First-principles data

With DFT-HSE06, we obtain for substitutional Te on the P site (Te_P) in SrAuP (Pmmm) (Te doping level: 25%) a mean density of states in a window of roughly ±0.4 eV centred on EF of 0.222 states/eV per atom. With r2SCAN+SOC, we obtain for Y on a lattice site (Y_Ta) in bcc tantalum (1-in-32 replacement) a mean density of states in a window of roughly ±0.4 eV centred on EF of 1.292 states/eV per atom. Calculations on a neutral In interstitial in Co3In2O8 (C2/m) (26-atom cell) with N12 (remark: doubtful: a label or description may not fit the structure that was computed) yield a mean density of states in a window of roughly ±0.4 eV centred on EF of 0.410 states/eV per atom, an electron spin polarization in an energy window around EF of -14.49 %, a total spin moment per cell of 0.994 μ_B and a maximum atom-resolved spin moment of 0.801 μ_B. Calculations on a neutral Ta vacancy (V_Ta) in Ti2TaRu4Al (R3m) (periodic cell with 32 atoms) with DFT-PBEsol yield a mean density of states in a window of roughly ±0.4 eV centred on EF of 0.506 states/eV per atom. With DFT (LDA), we obtain for Mo2GaC (R3m) a mean density of states in a window of roughly ±0.4 eV centred on EF of 0.564 states/eV per atom. With vdW-DF-C09, we obtain for a neutral Cu vacancy (V_Cu) (next to 4 Al, 3 Cu and 4 Ir) in Ir2Cu3Al3 (P3m1) (periodic cell with 32 atoms) a mean density of states in a window of roughly ±0.4 eV centred on EF of 0.377 states/eV per atom. Calculations on substitutional vanadium on the Ta site in TaNb2AlB8 (P6/mmm) (1-in-4 replacement) with AM05 yield a mean density of states in a window of roughly ±0.4 eV centred on EF of 0.270 states/eV per atom. Calculations on substitutional Pt on the Au site (Pt_Au) (site 2 of 2) in Au3O4 (P21/c) (1-in-12 replacement) with DFT-HSE06 yield a mean density of states in a window of roughly ±0.4 eV centred on EF of 0.268 states/eV per atom. With DFT-PBEsol, we obtain for Sn7Ge2Si5 (R3m) a mean density of states in a window of roughly ±0.4 eV centred on EF of 0.114 states/eV per atom. With r2SCAN+D3(BJ), we obtain for In3AlN3As (Pm) (remark: doubtful: it relaxed to a cell whose proportions differ from the given one's by over 8%) a mean density of states in a window of roughly ±0.4 eV centred on EF of 0.072 states/eV per atom. With DFT-r2SCAN, we obtain for substitutional Ga on the Sn site (Ga_Sn) (site 2 of 3) in Sn3Si8C3 (Cm) (1-in-9 replacement) (remark: doubtful: the cells may differ in a second way, such as a distortion that only some of them made, so their differences needn't come from the stated change) a mean density of states in a window of roughly ±0.4 eV centred on EF of 0.166 states/eV per atom. Calculations on a neutral Sn vacancy (V_Sn) (site 2 of 4) in AuCu5Sn4Bi2 (P3m1) (periodic cell with 36 atoms) with DFT-PBEsol yield a mean density of states in a window of roughly ±0.4 eV centred on EF of 0.383 states/eV per atom. Calculations on a neutral O interstitial in CoPdNi2 (I-4m2) (32-atom cell) with DFT-r2SCAN yield a mean density of states in a window of roughly ±0.4 eV centred on EF of 1.025 states/eV per atom, an electron spin polarization in an energy window around EF of -73.32 % and a maximum atom-resolved spin moment of 2.110 μ_B. Calculations on a neutral N interstitial defect (N_i) in Ca8PdAu5 (I-4) (periodic cell with 28 atoms) with rSCAN yield a mean density of states in a window of roughly ±0.4 eV centred on EF of 0.496 states/eV per atom. With DFT-r2SCAN, we obtain for Ca4Rh4In15Sn (Amm2) a mean density of states in a window of roughly ±0.4 eV centred on EF of 0.221 states/eV per atom. With DFT-HSE06, we obtain for a neutral N interstitial in SrCa3Zn8 (Cm) (36-atom cell) a mean density of states in a window of roughly ±0.4 eV centred on EF of 0.400 states/eV per atom. With DFT-r2SCAN, we obtain for a neutral Co vacancy (V_Co) (next to 4 B, 4 Co, 4 Fe and 3 Ni) in Fe4Co3NiB4 (Amm2) (periodic cell with 36 atoms) a mean density of states in a window of roughly ±0.4 eV centred on EF of 0.545 states/eV per atom, an electron spin polarization in an energy window around EF of -52.50 %, a total spin moment per cell of 39.96 μ_B and a maximum atom-resolved spin moment of 2.597 μ_B. With r2SCAN+SOC, we obtain for substitutional Hf on the Ta site (Hf_Ta) in Ti3TaIn2 (P4/mmm) (1-in-4 replacement) a mean density of states in a window of roughly ±0.4 eV centred on EF of 0.877 states/eV per atom. With DFT-HSE06, we obtain for substitutional Ga on the Pt site (Ga_Pt) in fluorite-type PtSn2 (1-in-8 replacement) (remark: doubtful) a mean density of states in a window of roughly ±0.4 eV centred on EF of 0.361 states/eV per atom. Calculations on neutral Zr on the Pd site (Zr_Pd) (site 2 of 2) in ZrPd3 (I4/mmm) (periodic cell with 32 atoms) with DFT-PBEsol yield a mean density of states in a window of roughly ±0.4 eV centred on EF of 0.443 states/eV per atom. With DFT-PBEsol, we obtain for substitutional Y on the W site (Y_W) in D019 WIr3 (1-in-6 replacement) a mean density of states in a window of roughly ±0.4 eV centred on EF of 0.472 states/eV per atom. With DFT-PBEsol, we obtain for Au substituting for Ni in Co2Pt3Ni (P4/mmm) (12.5% Au) a mean density of states in a window of roughly ±0.4 eV centred on EF of 1.201 states/eV per atom, an electron spin polarization in an energy window around EF of -45.52 %, a total spin moment per cell of 44.46 μ_B and a maximum atom-resolved spin moment of 1.958 μ_B. With DFT-HSE06, we obtain for substitutional Zr on the Al site (Zr_Al) in B2 cobalt aluminide (1-in-16 replacement) a mean density of states in a window of roughly ±0.4 eV centred on EF of 0.343 states/eV per atom. Calculations on a neutral Cu interstitial in WOI3 (P42/mnm) (40-atom cell) with r2SCAN+rVV10 (remark: doubtful: the cells may be in different spin or electronic states, so their differences needn't come from the stated change) yield a mean density of states in a window of roughly ±0.4 eV centred on EF of 0.241 states/eV per atom.